DFT results

* LaMnGe [P4/nmm]: PBEsol+SOC magnetic moment 0.6 μB/atom
* MnFeIr6Al4 [C2/m]: PBEsol magnetic moment 0.7 μB/atom
* MnPtNi4 [Cmmm], +1.5% uniaxial strain along [100]: AM05 magnetic moment 1.0 μB/atom
* Zr2VSi2Ge [Cmmm]: N12 magnetic moment 0.1 μB/atom
* Ba2V3O9 [P21], ε_biax = -0.5% in the (001) plane: HSE12 magnetic moment 0.1 μB/atom
* FeGa [P6/mmm]: HISS magnetic moment 1.3 μB/atom
* Ta2WCo [Fm-3m], on the lattice of Ta2WRu: r2SCAN+SOC magnetic moment 0.3 μB/atom
* FeSi-type manganese monosilicide: LDA magnetic moment 0.5 μB/atom [lab value: saturation moment per atom = 0.2 μB (magnetization measurement)]
* Co3AsTe4 [I-42m]: r2SCAN (remark: doubtful: the run may have ended in a false, metastable or unconverged electronic or spin state) magnetic moment 1.0 μB/atom
* CoNi2Ga [P4/mmm]: r2SCAN+rVV10 magnetic moment 0.5 μB/atom
* Sr2Co6Al3Ga [P-6m2]: PBEsol magnetic moment 0.4 μB/atom
* KSmSe2 [R-3m], P = 1.5 GPa: PBEsol magnetic moment 1.2 μB/atom